{"compound": "SnS2", "space_group": "I4_1/amd", "system": "Sn-site Re, sublattice concentration 1/8", "method": "GGA-PBEsol", "remark": "doubtful: the moment doesn't fit the electron count, so bands are partly filled on this k-mesh", "calculated E_gap (HOMO-LUMO) [eV]": 0.000}
{"compound": "PtNb2S4Se2", "space_group": "C2/m, monoclinic", "method": "GGA-PBEsol", "DOS within ~0.2 eV of E_F [states/eV per atom]": 0.186}